Calculated properties

At the r2SCAN level, AlNiTh [No. 189] shows a root-mean-square Fermi velocity of 3.61 10⁵ m/s, a plasma frequency along a of 2.18 eV, a plasma frequency along b of 2.18 eV and a plasma frequency along c of 3.44 eV. According to r2SCAN, Rh5CdGa4 [P4/mmm] has a root-mean-square Fermi velocity of 7.30 10⁵ m/s, a plasma frequency along a of 4.83 eV, a plasma frequency along b of 4.83 eV and a plasma frequency along c of 4.13 eV. According to r2SCAN, Al7Cu5Th [No. 44] has a root-mean-square Fermi velocity of 6.18 10⁵ m/s, a plasma frequency along a of 4.45 eV, a plasma frequency along b of 3.75 eV and a plasma frequency along c of 3.27 eV. At the r2SCAN level, Al5CoFe4 [No. 123] shows a root-mean-square Fermi velocity of 4.12 10⁵ m/s, a plasma frequency along a of 2.85 eV, a plasma frequency along b of 2.85 eV and a plasma frequency along c of 2.64 eV. At the r2SCAN level, NiCuAl [Cmcm] shows a root-mean-square Fermi velocity of 7.85 10⁵ m/s. At the r2SCAN level, ZnIrHf [No. 63] shows a root-mean-square Fermi velocity of 7.17 10⁵ m/s, a plasma frequency along a of 6.41 eV, a plasma frequency along b of 3.53 eV and a plasma frequency along c of 4.98 eV. According to r2SCAN, Al5Ca3Ba2Si5 [No. 187] has a root-mean-square Fermi velocity of 5.18 10⁵ m/s, a plasma frequency along a of 3.85 eV, a plasma frequency along b of 3.85 eV and a plasma frequency along c of 1.82 eV. According to r2SCAN, Co4MnGe6 [No. 121] has a root-mean-square Fermi velocity of 3.92 10⁵ m/s. According to r2SCAN, Al3Cu7La2 [No. 10] has a root-mean-square Fermi velocity of 5.24 10⁵ m/s, a plasma frequency along a of 3.91 eV, a plasma frequency along b of 4.64 eV and a plasma frequency along c of 4.52 eV. At the r2SCAN level, orthorhombic dinickel silicide shows a root-mean-square Fermi velocity of 3.97 10⁵ m/s, a plasma frequency along a of 4.47 eV, a plasma frequency along b of 4.51 eV and a plasma frequency along c of 4.16 eV. According to r2SCAN, Ir4LuCa [No. 216] has a root-mean-square Fermi velocity of 3.25 10⁵ m/s, a plasma frequency along a of 3.63 eV, a plasma frequency along b of 3.63 eV and a plasma frequency along c of 3.63 eV. At the r2SCAN level, Al2PdNi [No. 123] shows a root-mean-square Fermi velocity of 8.92 10⁵ m/s, a plasma frequency along a of 7.45 eV, a plasma frequency along b of 7.45 eV and a plasma frequency along c of 7.15 eV. According to r2SCAN, MnCoAl2 [P4/mmm] has a root-mean-square Fermi velocity of 5.74 10⁵ m/s, a plasma frequency along a of 4.14 eV, a plasma frequency along b of 4.14 eV and a plasma frequency along c of 5.82 eV. At the r2SCAN level, Ni6Pr3Si2 [No. 229] shows a root-mean-square Fermi velocity of 1.79 10⁵ m/s, a plasma frequency along a of 1.34 eV, a plasma frequency along b of 1.34 eV and a plasma frequency along c of 1.34 eV. According to r2SCAN, AlPrLa [No. 194] has a root-mean-square Fermi velocity of 3.23 10⁵ m/s, a plasma frequency along a of 2.88 eV, a plasma frequency along b of 2.88 eV and a plasma frequency along c of 4.06 eV. According to r2SCAN, VCo4Ga3 [I4/mmm] has a root-mean-square Fermi velocity of 3.37 10⁵ m/s, a plasma frequency along a of 4.21 eV, a plasma frequency along b of 4.21 eV and a plasma frequency along c of 1.21 eV. At the r2SCAN level, Al3Ta2Hf2 [No. 191] shows a root-mean-square Fermi velocity of 3.87 10⁵ m/s, a plasma frequency along a of 3.54 eV, a plasma frequency along b of 3.54 eV and a plasma frequency along c of 2.70 eV. According to r2SCAN, Al5Ca [No. 63] has a root-mean-square Fermi velocity of 7.11 10⁵ m/s, a plasma frequency along a of 5.78 eV, a plasma frequency along b of 2.65 eV and a plasma frequency along c of 5.67 eV. According to r2SCAN, Co5Fe4 [No. 139] has a root-mean-square Fermi velocity of 5.53 10⁵ m/s, a plasma frequency along a of 6.37 eV, a plasma frequency along b of 6.37 eV and a plasma frequency along c of 6.76 eV. At the r2SCAN level, Ir2SmSi2 [No. 139] shows a root-mean-square Fermi velocity of 5.57 10⁵ m/s, a plasma frequency along a of 3.84 eV, a plasma frequency along b of 3.84 eV and a plasma frequency along c of 5.50 eV. According to r2SCAN, LaRh6Ge3Si [P-6m2] has a root-mean-square Fermi velocity of 4.21 10⁵ m/s, a plasma frequency along a of 3.07 eV, a plasma frequency along b of 3.07 eV and a plasma frequency along c of 3.46 eV. According to r2SCAN, Al3Co4Ti [No. 139] has a root-mean-square Fermi velocity of 5.21 10⁵ m/s, a plasma frequency along a of 4.74 eV, a plasma frequency along b of 4.74 eV and a plasma frequency along c of 0.77 eV. At the r2SCAN level, YCuAl [P-62m] shows a root-mean-square Fermi velocity of 4.16 10⁵ m/s, a plasma frequency along a of 3.51 eV, a plasma frequency along b of 3.51 eV and a plasma frequency along c of 4.39 eV. According to r2SCAN, Al2Mn3Ge [No. 123] has a root-mean-square Fermi velocity of 3.81 10⁵ m/s, a plasma frequency along a of 3.76 eV, a plasma frequency along b of 3.76 eV and a plasma frequency along c of 2.79 eV. According to r2SCAN, Al5Fe2Ti [No. 139] has a root-mean-square Fermi velocity of 3.46 10⁵ m/s, a plasma frequency along a of 3.64 eV, a plasma frequency along b of 3.64 eV and a plasma frequency along c of 2.28 eV. At the r2SCAN level, Ir6LaSi4 [No. 187] shows a root-mean-square Fermi velocity of 3.70 10⁵ m/s, a plasma frequency along a of 2.31 eV, a plasma frequency along b of 2.31 eV and a plasma frequency along c of 3.18 eV. According to r2SCAN, La2Ni9Al [Cmmm] has a root-mean-square Fermi velocity of 2.62 10⁵ m/s, a plasma frequency along a of 2.89 eV, a plasma frequency along b of 3.12 eV and a plasma frequency along c of 2.84 eV. At the r2SCAN level, AlCo3Fe2 [No. 65] shows a root-mean-square Fermi velocity of 8.88 10⁵ m/s, a plasma frequency along a of 5.78 eV, a plasma frequency along b of 5.33 eV and a plasma frequency along c of 5.41 eV. According to r2SCAN, Ni7Mn [No. 123] has a root-mean-square Fermi velocity of 3.50 10⁵ m/s, a plasma frequency along a of 5.67 eV, a plasma frequency along b of 5.67 eV and a plasma frequency along c of 5.75 eV. According to r2SCAN, Ir2MnTi [No. 123] has a root-mean-square Fermi velocity of 5.39 10⁵ m/s, a plasma frequency along a of 3.46 eV, a plasma frequency along b of 3.46 eV and a plasma frequency along c of 4.92 eV. At the r2SCAN level, L21 AlMnCo2 shows a root-mean-square Fermi velocity of 2.36 10⁵ m/s, a plasma frequency along a of 2.24 eV, a plasma frequency along b of 2.24 eV and a plasma frequency along c of 2.24 eV. At the r2SCAN level, AlMo3V4 [No. 123] shows a root-mean-square Fermi velocity of 4.05 10⁵ m/s, a plasma frequency along a of 3.56 eV, a plasma frequency along b of 3.56 eV and a plasma frequency along c of 4.81 eV.